wolfram (Im-3m), ordered alloy formed by replacing 1 out of every 16 W atoms with Sb, W15Sb (Pm-3m), neutral cell, [100] uniaxial tension with lateral and shear stresses relaxed
functional: r2SCAN meta-GGA
tensile Cauchy stress σ at a strain of 1%: 3.33 GPa
tensile Cauchy stress σ at a strain of 2.5%: 7.85 GPa
tensile Cauchy stress σ at a strain of 5%: 14.3 GPa
tensile Cauchy stress σ at a strain of 7.5%: 19.3 GPa
tensile Cauchy stress σ at a strain of 10%: 22.6 GPa
tensile Cauchy stress σ at a strain of 12.5%: 24.4 GPa

aqueous-phase Ge–F scission of Ge(OH)3-F by H3PO4, 3 additional explicit H₂O, etchant at 1 mol L⁻¹, associative reaction path
functional: LC-ωPBE-D3(BJ)/SMD//B3LYP-D4
remark: this method missed its lab check
Gibbs energy of activation at 25 °C taken as the largest increase from the reactants or any preceding minimum: 43.0 kJ mol⁻¹
common logarithm of the transition-state theory (TST) rate per bond per second in 1 molar etchant at 25 °C: 5.3

zinc-blende ZnSe (F-43m), vacancy of Zn next to a vacancy of Zn, in its lowest form at each charge
functional: DD-r2SCAN
remark: the pair may not be bound; not checked against measurements
ε(-4/-3) − Ev: 2.42 eV
pressure coefficient of the energy separation from the VBM up to the (-3/-4) level: 21 meV/GPa
pressure derivative of the (-3/-4) level depth below the conduction-band minimum: 49 meV/GPa

monoclinic HfO2 (P21/c) alloyed with Y and Mo at 12.5% and 6.25% of the metal sites, respectively, fully relaxed, single Hf26Y4Mo2O64 SQS
functional: r2SCAN+rVV10
lattice angle β: 99.1 deg
cell volume divided by the number of cation sites: 34.70 Å³

ZnInGaO4 (R3m), V on In's site, ordered model, charge +1, 1 unpaired electron
functional: r2SCAN + T-matrix
remark: not checked against measurements; the defect's scattering is probably a little low; a charged defect's resonance can depend on the cell's size; leaves out scattering by the defect's spin or reorientation; the change in the bonds probably reaches beyond the atoms calculated; the real, disordered material conducts heat much less well
lowest-lying phonon scattering resonance frequency, phase-shift derived, sharp or broad: 2.4 THz

clean monoclinic WO3(001), ordered monolayer of the phosphonic acid C6H2F5O3P (R-PO(OH)2 → RPO3H* + H*, R = pentafluorophenyl, H* on a surface anion), grafting density 1.84 molecules/nm², 1 per simulation cell
functional: optB88-vdW on rev-vdW-DF2 geometries
remark: this kind of calculation missed its lab check; such changes were mostly too negative; protons moved, so the layer isn't quite the equation's product
ΔWF upon coating (vacuum-level offset, band bending not included): -0.76 eV

Cu(cyclo[CCHCHCHCH]) adsorbed on Al/Cu-terminated θ-CuAl2(101)
functional: optB88-vdW//rev-vdW-DF2
remark: the same calculation in rev-vdW-DF2 missed its lab check
reaction energy of formation from solid copper, gaseous CH4 and gaseous H2: 5.85 eV

amorphous indium gallium zinc oxide with an atomic ratio of In:Ga:Zn = 1:4:1, O atom (bonded to 3 Ga; 2.11 Å from the defect) at an O vacancy holding two H (charge +2; as one H on metal and a hydroxyl; the missing O was bonded to 2 Ga and 1 Zn; nearest metals Ga at 1.8 Å, Ga at 1.9 Å, Zn at 2.6 Å, Ga at 2.9 Å and Ga at 3.7 Å)
functional: HSE06 on r2SCAN geometries
remark: such values missed their lab check; a learned potential made the glass
¹⁷O C_Q: 5.45 MHz

gaseous SnCl4(PH3)⁻, doublet, in loosely held pieces, anion of: tetrachloro(phosphine)tin
functional: ωB97X-D3(BJ)
vibrational zero-point energy: 0.798 eV

amorphous In-Ga-Zn oxide (In:Ga:Zn = 4:1:1), Ga atom (bonded to 5 O; 3.62 Å from the defect) at an O vacancy holding one H (charge +1; as H on metal; the missing O was bonded to 3 In; nearest metals In at 2.1 Å, In at 2.3 Å, In at 2.5 Å, In at 3.1 Å and In at 3.2 Å)
functional: r2SCAN meta-GGA
remark: such values missed their lab check; a learned potential made the glass
quadrupole interaction constant C_Q of the ⁷¹Ga nucleus: -15.1 MHz
quadrupolar asymmetry parameter ηQ: 0.82

the reaction MoO2F2* → MoOF2* + O* on Mo(110) precovered with 10.7 NH per nm², 1.12 nm² cell
functional: harmonic transition-state theory on rev-vdW-DF2
remark: this method missed its lab check on clean surfaces' barriers; the layer rearranges into a higher form than its reference, and a lower one may exist; the barrier may be too high, as the path starts above the reactants' lowest state; the saddle has no imaginary mode on a rigid slab; the saddle is mainly another motion than the bond's breaking; may be too fast, as any rise to the separated fragments isn't counted
log10 of the forward rate coefficient in s⁻¹ at 200 °C: 4.4
log10 of the forward rate coefficient in s⁻¹ at 300 °C: 5.8
log10 of the forward rate coefficient in s⁻¹ at 400 °C: 6.8

a 2-atom Nb cluster on α-cristobalite SiO2(101) with 4.9 single silanols per nm², lowest form found, unreacted with the surface
functional: HSE06+D3(BJ)//r2SCAN+rVV10
remark: the same calculation in r2SCAN+rVV10 missed its lab check; rests on an intact structure that is metastable against reacting with the surface
island binding energy per atom with respect to well-separated adatoms (> 0 if bound): 1.49 eV
energy to remove one atom from the cluster as an isolated adatom: 2.98 eV
binding energy per atom relative to free atoms (positive = bound): 2.55 eV